Zn$_{2}$CaBa$_{2}$As$_{2}$F$_{4}$(103) surface (I4/mmm) by r2SCAN -> surface energy 0.54 J/m2